First-principles data

compound & system & functional & result \\
\hline
intermediate in the aqueous cleavage of the Ge-Ge bond of GeH(SiH3)2-GeH3 (a cluster model of SiGe) by HF2⁻ & 3 further explicit waters, etchant at 1 mol/L, direct path with no adduct; at this point: with the bond broken and a new group on the center & B3LYP-D4/C-PCM & d(Ge–Ge) for the bond to the leaving group 3.593 Å; length of the new Ge-F bond 1.911 Å; new bond–leaving group bond angle 167 deg \\
the first transition state in the aqueous cleavage of the Ge-Ge bond of GeH(GeH3)(OH)-GeH3 (a cluster model of germanium) by HF2⁻ & 3 further explicit waters, etchant at 1 mol/L, direct path with no adduct; at this point: Ge-F forms and Ge-Ge breaks & B3LYP-D4/C-PCM & d(Ge–Ge) for the bond to the leaving group 3.165 Å; abs(ν_imag) 50 cm⁻¹; length of the forming Ge–F bond 1.864 Å; angle of the bond being formed to the leaving-group bond 166 deg \\